DFT results

Within DFT (PBEsol), the Al$_4$Co$_3$Cu (110) surface [P2/m] (9.2 Å slab) is found to have a work function of 4.62 eV.
The (100) surface of Zr2CSi [Pmn21] (9.6 Å film) was studied in TM, where its work function equals 3.38 eV.